Computed values

Within HISS, a near-interface Si dangling bond backed by three C, SiO$_{2}$ on the polar faces of 4H-SiC, model 3 (0.6 Å into the 4H-SiC from interface 1, the Si face, (0001), of 4H-SiC against SiO2, total charge -1, reaction: Si-H + H in a bond of the channel → bare Si + H2) (remark: one path at one site in one model; the bonds that change differ from those named; the same calculation in HSE06 missed its lab check) is found to have a forward barrier of 1.78 eV, a reverse barrier of 1.01 eV and a reaction energy (final less initial state) of 0.77 eV.
Within RPBE, a Si dangling bond (backed by three Si, a centre of the Pb family) near the interface of structural model 2 of the Si(001)/SiO$_{2}$ interface (1.2 Å into the Si from interface 2, total charge 0, reaction: Si-H + NH3 → Si-NH2 + H2) (remark: one path at one site in one model; the bonds that change differ from those named; not checked against measurements) is found to have a forward barrier of 1.83 eV.
an O vacancy near the interface of SiO$_{2}$ on a Si$_{0.75}$Ge$_{0.25}$(001) layer strained to the Si lattice (5.7 Å into the amorphous SiO2 from interface 1, total charge 0, reaction: Si-Si + HF → Si-F + H-Si) was studied in r²SCAN+rVV10 (remark: one path at one site in one model; the reactants have a lower arrangement; not checked against measurements), where its forward barrier equals 1.23 eV and its reaction energy (final less initial state) equals -2.49 eV.